DFT results

[HSE06 ΔSCF on r2SCAN geometries] beta-Ga2O3 [C2/m], V_Ga-F_O pair, charge -2, on the Ga site with 4 O at 1.84 to 1.87 Å, the Ga site with 4 O at 1.84 to 1.87 Å, the Ga site with 4 O at 1.84 to 1.87 Å and the O site with 3 Ga at 1.84 to 1.94 Å, atom: F with 2 Ga at 1.96 Å and 1 O at 2.55 Å, part of the defect (remark: such values missed their lab check, which had only other elements): F 1s core-level shift with respect to F_O in the +1 charge state = -1.97 eV
[rev-vdW-DF2 with spin-orbit coupling] ML MoS2 atop polar ML CuInP2S6, (2×2) on (1×1), polar sheet strained to be commensurate, on flipping its out-of-plane polarisation from away to towards MoS2 (remark: not checked against measurements): ΔVBO (MoS2 VBM − polar-layer VBM) = -0.367 eV, Δ[E_CBM(MoS2) − E_CBM(polar layer)] = -0.449 eV, average ESP shift at MoS2 sites relative to polar-layer sites = 0.395 V
[r2SCAN] wurtzite-structure Al0.67Sc0.33N with 12.5% of its cation sites occupied by Y, zero stress, one Al26Sc16Y6N48 special quasirandom structure (SQS), single-domain (remark: not checked against measurements): stiffness matrix element C11 = 264 GPa, stiffness matrix element C12 = 146 GPa, stiffness matrix element C13 = 128 GPa, stiffness matrix element C33 = 184 GPa, stiffness matrix element C44 = 97 GPa
[r2SCAN] hexagonal La2O3, Ti_i (remark: the spin is unsure; a lower state may be missing; this charge state isn't settled): on-site magnetic moment of Ti in the +2 charge state, integrated over the PAW sphere = 1.45 μ_B, on-site magnetic moment of Ti in the +1 charge state, integrated over the PAW sphere = 1.92 μ_B